r²SCAN+rVV10 on rev-vdW-DF2 geometries predicts that an ordered monolayer of the thiol C6H6S (R-SH → RS* + H*, R = phenyl, H* on a surface anion) on bare (10$\bar{1}$0)-oriented GaN surface (areal density 3.04 nm⁻², 1-molecule supercell) (remark: this kind of calculation missed its lab check; such changes were mostly too negative) has a work function shift relative to the uncoated surface, from the vacuum potential step in the absence of band bending of -0.21 eV.

r²SCAN on HSE06 geometries gives a La dopant on a Zr site paired with a W dopant on a Hf site in HfZrO$_4$ in No. 7 (polar orthorhombic phase, Hf and Zr in alternate (001) planes, charge -3, spin 1, about C1 symmetry, nucleus: W with 6 O at 2.07 to 2.29 Å and 1 Zr at 2.85 Å, part of the defect and with the most spin) (remark: transition-metal guests' couplings missed their lab check; the orbital term is left out, and may be large; the isotropic part lacks core polarization; in a test radical the isotropic part was over 25% off the all-electron value) an axial hyperfine parameter b for ¹⁸³W (with A∥ = a + 2b) of -3.19 MHz.

GGA-PBEsol gives grain boundary diffusion of B along the Σ5 (210)[001] symmetric tilt grain boundary in fcc Rh (remark: the same calculation in r2SCAN missed its lab check) an energy change on segregation from the lowest-energy site in bulk Rh (negative if energetically favourable) of -1.27 eV.

rev-vdW-DF2 predicts that the reaction SiH3F* → SiH3* + F* on Si-terminated ZrSi2(021) (axes c < a < b) (remark: DFT didn't follow the whole path) has a length of the breaking F-Si bond in the transition state of 2.13 angstrom, a ν$_{imag}$ of the transition state (magnitude, slab frozen) of 213 cm-1, a transition-state net Bader charge of the adsorbate of -0.60 e and a ZPE correction to the forward barrier of -0.05 eV.